| formula | space group | system | functional | remark | result | experiment |
|---|---|---|---|---|---|---|
| cubic TbCu4Cd | F-43m, cubic | (111) face | r2SCAN meta-GGA | on the Tb side of (111), C next to Tb, H to Cu | DFT-r2SCAN energy of side-by-side CH4 dissociation products 0.23 eV | - |
| orthorhombic K2Hf2SnO7 | Pnma, orthorhombic | - | r2SCAN meta-GGA | - | magnetization M 0.00 Bohr magnetons per atom | - |
| triclinic CuNbF8 | P-1, triclinic | - | r²SCAN+rVV10 | - | E_f -2.55 eV atom⁻¹ | - |
| wadsleyite (magnesium orthosilicate) | Imma, orthorhombic | - | r2SCAN meta-GGA | - | theoretical density 3.47 g cm⁻³; signed distance to the hull of all other phases (positive above) 38 meV/atom; atomisation energy per atom 5.82 eV atom⁻¹ | density = 3.47 g/cm³ (β, 298 K) |
| monoclinic Ca2Zr3Ge4 | P21/c, monoclinic | - | GGA-PBEsol | - | mean E_vac for a set of vacancies 1.96 eV | - |
| triclinic vanadium monosulfide | P1, triclinic | - | r2SCAN meta-GGA | - | E_f -1.06 eV atom⁻¹ | VS (phase not stated): formation enthalpy = -45 kcal/mol (298 K) |
| Be2GeSiN4 | I-4 | - | r2SCAN meta-GGA | - | cell volume per atom 8.8 Å^3/atom | - |
| hexagonal TiTa2B6 | P6/mmm, hexagonal | - | r2SCAN meta-GGA | - | E_f -0.86 eV atom⁻¹ | - |